Simulation summary

formula & symmetry & functional & magnetization M [μB per atom] \\
\hline
orthorhombic antimony sulphoiodide & Pnma, #62 & optB86b-vdW & 0.00 \\